With DFT (PBE), we obtain for EuMg2As2 in P-3m1 a largest atomic moment of 6.80 μB, a magnetisation of 0.67 T, a size of the spin polarisation at Fermi level of 100 % and a lead of parallel spins over the best other order of 1 meV per magnetic atom.
With DFT (PBE), we obtain for vanadium oxide (VO2) in No. 205 a density of 5.00 g/cm³, an energy above competing phases of 260 meV/atom, a cohesive energy of 5.99 eV/atom and a states at Fermi level of 0.96 per eV per atom. Experiment gives VO2 (P21/c) a density of 4.65 g/cm³ (specific gravity) and a cohesive energy of 5.96 eV per atom (heats of formation).